DFT results

Si(OEt)4 adsorbed on bare In0.5Ga0.5As(110), molecular adsorption, coverage 0.51 nm⁻² by r2SCAN+rVV10 (remark: the alloy is an ordered stand-in) → closest bonding distance of adsorbate O to surface In 2.40 Å, closest bonding distance of adsorbate O to surface Ga 2.18 Å, largest change in C–O bond distance upon adsorption 0.044 Å, largest change in Si–O bond distance upon adsorption 0.037 Å
W(CO)6/InP(110), clean surface, molecular adsorption, coverage 0.68 nm⁻² by r2SCAN+rVV10 → closest bonding distance of adsorbate O to surface In 2.72 Å, largest change in W–C bond distance upon adsorption -0.020 Å
dicobalt hexacarbonyl tert-butylacetylene adsorbed on fluorinated bixbyite In2O3(111), with 3.4 bridging F per nm², molecular adsorption, coverage 0.56 nm⁻² by r2SCAN+rVV10 → closest bonding distance of adsorbate O to surface In 2.52 Å, largest change in Co–C bond distance upon adsorption -0.027 Å, largest change in C–O bond distance upon adsorption 0.015 Å